Calculated properties

With PBEsol on HSE06 geometries, we obtain for the C_{i}–H_{i} center in c-Si (charge 0, spin 1/2, about C1 symmetry, nucleus: Si with 4 Si at 2.36 to 2.43 Å, 5.69 Å from the atom with the most spin) an atomic spin population (Voronoi partitioning) of 0.040 electrons. Calculations on F on O's site next to a vacancy of Si in alpha-quartz SiO2 (P3221) (charge -2, spin 1/2, about C1 symmetry, nucleus: Si with 4 O at 1.60 to 1.65 Å, 1.6 Å from the atom with the most spin) with DD-PBE0 on HSE06 geometries (remark: HSE06, which gave the structure, may spread the hole too far) yield an atomic spin population (Voronoi partitioning) of 0.002 electrons.